PET-OMat-S+D3(BJ) (machine-learned potential) run on Ga₆Se₃Te₂S, neutral tellurium-on-selenium antisite (site 1 of 2) in a sheet, 36-atom cell, from the pure elements finished: ΔEf = 0.49 eV
DFT (PBEsol) run on Ru₃Rh intermetallic (Pmmn), (010) surface, 8.6 Å film finished: calculated band gap = 0.00 eV
HSE06 hybrid DFT run on BiSbTe₃ (C2/m), freestanding sheet, 1 layer finished: ionization potential = 5.43 eV
DFT (PBEsol) run on rock-salt lithium hydride, (110) surface, 14.1 Å film (remark: doubtful) finished: z_max − z_min of the slab's atomic positions = 12.71 Å, minimum interatomic distance = 1.896 Å